## monoclinic Hg2 Mg1 Te3 (Cc), temperature: 300, mass of: Hg, mass: 112.4
Boltzmann equation in r2SCAN+rVV10, with Hg's mass set to 112.4 results
share of the heat-carrying phonons' scattering that is by four-phonon collisions at 300 K by the Boltzmann equation in r2SCAN, with one element's mass changed: 34.5 %
free path beyond which half of the heat is carried at 300 K by the Boltzmann equation in r2SCAN, with one element's mass changed: 16.2 nm
lattice thermal conductivity along a at 300 K by the Boltzmann equation in r2SCAN, with one element's mass changed: 0.62 W/(m K)
lattice thermal conductivity along b at 300 K by the Boltzmann equation in r2SCAN, with one element's mass changed: 0.61 W/(m K)
lattice thermal conductivity along c at 300 K by the Boltzmann equation in r2SCAN, with one element's mass changed: 0.67 W/(m K)

## FeSi-type RuSi
Boltzmann equation in r2SCAN results
ratio of the best direction's lattice thermal conductivity to the worst's at 300 K by the Boltzmann equation in r2SCAN: 1.00
lattice thermal conductivity in its worst direction at 300 K by the Boltzmann equation in r2SCAN: 15.96 W/(m K)
mean width of the phonons, as a share of their frequency, in r2SCAN at 300 K: 0.7 %
mean lattice thermal conductivity at 300 K by the Boltzmann equation in r2SCAN: 15.96 W/(m K)

## tetragonal B2 Co5 Fe1 Sc2 (P4/mbm)
Meep, on r2SCAN results
wire-grid extinction ratio at 193 nm: 17.4 dB
wire-grid transmittance at 193 nm: 29 %

## orthorhombic P1 V2 (Pnma)
r2SCAN results
density: 5.86 g/cm³
energy above competing phases: -9 meV/atom
cohesive energy: 5.10 eV/atom
states at Fermi level: 0.65 per eV per atom

## orthorhombic Mo1 Nb1 O4 (Cmmm)
r2SCAN results
volume: 12 Å³ per atom

## Al2(CN2)3 (R-3c)
HSE06+D3 results
energy of formation: -0.5 eV per atom

## rhombohedral Ba2 Cr1 Nb1 O6 (R-3m), temperature: 300
HSE06 results
share of the heat-carrying phonons' scattering that is by four-phonon collisions at 300 K by the Boltzmann equation in HSE06: 12.5 %
free path beyond which half of the heat is carried at 300 K by the Boltzmann equation in HSE06: 20.1 nm

## GaTi4N3 (P63/mmc)
r2SCAN results
energy of formation: -1.7 eV per atom

## tetragonal Cu1 In1 Te2 (I-42d), temperature: 300
HSE06 results
lattice thermal conductivity in its best direction at 300 K by the Boltzmann equation in HSE06: 7.05 W/(m K)
mean lattice thermal conductivity with one isotope of each element at 300 K by the Boltzmann equation in HSE06: 6.97 W/(m K)
share of the heat-carrying phonons' scattering that is by four-phonon collisions at 300 K by the Boltzmann equation in HSE06: 16.0 %
free path beyond which half of the heat is carried at 300 K by the Boltzmann equation in HSE06: 131.1 nm
lattice thermal conductivity along a at 300 K by the Boltzmann equation in HSE06: 6.82 W/(m K)
lattice thermal conductivity along b at 300 K by the Boltzmann equation in HSE06: 6.82 W/(m K)
measured: thermal conductivity = 4.9 W/(m K) (chalcopyrite, 300 K)

## monoclinic Li3 O16 Ti6 Zn3 (P2<sub>1</sub>)
HSE06 results
net moment: 0.0 μB per atom

## cubic Laves phase HfW<sub>2</sub>
r2SCAN results
width of the hyperbolic range of photon energy: 0.00 eV
chroma C*: 3
lightness L*: 81
redness a*: 1
yellowness b*: -3
least plasma energy over polarisations: 4.62 eV

## trigonal S1 Te1 Zr1 (P3m1)
rev-vdW-DF2 results
energy of formation: -1.3 eV per atom

## monoclinic Au1 Bi4 Rh1 (C2/m)
r2SCAN+rVV10 results
density: 12.16 g/cm³
energy above competing phases: 15 meV/atom
cohesive energy: 3.41 eV/atom
states at Fermi level: 0.43 per eV per atom

## tetragonal Hf1 N4 Y4 (I4/m)
r2SCAN results
volume: 16 Å³ per atom

## monoclinic Ba1 Mn2 O9 P2 (C2)
r2SCAN, with a whole hole results
cross-section at the first peak of the O K edge with a whole hole: 0.121 Mb
first peak of the O K edge with a whole hole: 529.1 eV
first inflection of the O K edge with a whole hole: 528.5 eV
tallest peak of the O K edge with a whole hole: 537.2 eV

## Zn5OS4 (I-4m2)
r2SCAN results
lattice thermal conductivity along a at 300 K by the Boltzmann equation in r2SCAN: 17.36 W/(m K)
lattice thermal conductivity along b at 300 K by the Boltzmann equation in r2SCAN: 17.36 W/(m K)
lattice thermal conductivity along c at 300 K by the Boltzmann equation in r2SCAN: 13.72 W/(m K)
free path beyond which half of the heat is carried at 300 K by the Boltzmann equation in r2SCAN: 195.3 nm
mean lattice thermal conductivity with one isotope of each element at 300 K by the Boltzmann equation in r2SCAN: 16.81 W/(m K)
share of the heat-carrying phonons' scattering that is by four-phonon collisions at 300 K by the Boltzmann equation in r2SCAN: 14.3 %

## antiperovskite Sr<sub>3</sub>SbN (Pm-3m)
r2SCAN+rVV10 results
lattice thermal conductivity in its best direction at 300 K by the Boltzmann equation in r2SCAN: 2.78 W/(m K)

## cubic Mo3 V1 (Fm-3m)
r2SCAN results
root-mean-square Fermi velocity: 7.89 10⁵ m/s
plasma frequency along a: 7.31 eV
plasma frequency along b: 7.31 eV
plasma frequency along c: 7.31 eV

## SnTa3S6 (P63/mcm)
r2SCAN results
root-mean-square Fermi velocity: 4.23 10⁵ m/s
plasma frequency along a: 2.86 eV
plasma frequency along b: 2.86 eV
plasma frequency along c: 0.57 eV

## orthorhombic La2 S5 Th1 (Pnma)
r2SCAN results
lattice thermal conductivity in its best direction at 300 K by the Boltzmann equation in r2SCAN: 2.74 W/(m K)

## barium tetragermanate-type BaSi<sub>4</sub>O<sub>9</sub> (P321), wavelength: 193, thickness: 2000, diameter: 50, bias: 3, gap: HSE06, bands: semilocal, hole mobility: 1.3
a device simulation on DFT inputs results
remark: with an input set by hand
mobility of holes in the photodiode: 1.3 cm²/(V s)

## monoclinic Li3 O4 Ta1 (P2/c)
r2SCAN results
shear modulus: 64 GPa
Young's modulus: 158 GPa

## monoclinic H1 O3 P1 Tl1 (P2<sub>1</sub>/c)
r2SCAN+rVV10 results
shear modulus: 12 GPa
Young's modulus: 30 GPa

## tetragonal Fe8 Tb1 V4 (I4/mmm)
r2SCAN results
remark: 4f moments left out
largest atomic moment: 2.57 μB
magnetisation: 0.73 T
size of the spin polarisation at Fermi level: 48 %